Simulation summary

dehydrated amorphous SiO$_2$ surface exposing strained silicon atoms and bearing 1.4 free OH groups per square nanometer, N atom (bonded to 2 C and Hf) of intact adsorbed HfCp(NMe2)3, coverage = 0.69/nm2
functional: r²SCAN on r²SCAN+rVV10 geometries
remark: one small patch, and a learned potential made the glass; the surface is metastable, as it has a lower form; partly dissociated, with a bond stretched by over 18%
Bader effective charge of nitrogen in the ground state: -1.24 e
QTAIM charge of N in the presence of the core hole, including the hole's charge: -1.19 e
extra electrons in the adsorbate's Bader volumes with the core hole relative to the ground state (overestimate of charge transfer): 0.14

gaseous IrOI2, name: diiodooxoiridium
functional: ωB97M-V//ωB97X-D3(BJ)
remark: a ground state's spin is unsure
cation relaxation energy (E$_{relaxed}$ − E$_{neutral}$ geometry): -0.11 eV